First-principles data

r²SCAN predicts that Ca3Ga2N4 (space group C2/c) has a r2SCAN phonon thermal conductivity in the a direction at 300 K from Boltzmann transport theory of 4.48 W m-1 K-1, a r2SCAN lattice thermal conductivity κ$_L$ in the b direction at 300 K from the phonon Boltzmann equation of 4.38 W m-1 K-1, a c-axis lattice thermal conductivity at 300 K from the Boltzmann transport equation with r2SCAN of 5.23 W m-1 K-1, a phonon mean free path at 50% cumulative lattice thermal conductivity at 300 K (BTE, r2SCAN) of 40.9 nm, an isotopically pure average lattice thermal conductivity at 300 K (r2SCAN, BTE) of 4.73 W m-1 K-1 and a four-phonon scattering fraction for heat-carrying modes at 300 K from the Boltzmann transport equation with r2SCAN of 10.5 %.